DFT results

amorphous InGaZnO4 generated with a cooling rate of 270 K/ps, Zn atom (bonded to 4 O; 3.63 Å from the defect) at an O vacancy holding one H (charge -1; as H on metal; the missing O was bonded to 1 In, 1 Ga and 2 Zn; nearest metals Ga at 1.9 Å, In at 2.2 Å, Zn at 2.2 Å, Zn at 2.7 Å and Zn at 3.6 Å)
functional: HSE06 on r²SCAN geometries
remark: such values missed their lab check; a learned potential made the glass; it may ionize in a larger cell; metals trap two of the electrons, and in HSE06 such forms are almost never as stable as charge +1; the sign means little, as η is near 1
⁶⁷Zn quadrupole coupling C_Q (eQV_zz/h): 15.8 MHz